We ran SevenNet-l3i5 (machine-learned potential) on YScTa$_{2}$O$_{8}$ (P2) and found that its bulk modulus is 144 GPa.
We ran DFT-PBE on Ga$_{7}$P$_{4}$Sb$_{3}$ (R3) and found that its bulk modulus is 60 GPa.